First-principles data

Crystal & Space group & Method & Bulk modulus [GPa] \\
\hline
LiGe & No. 141 & r2SCAN & 49 \\
Hf₅ScN₅ & No. 12 & r2SCAN & 240 \\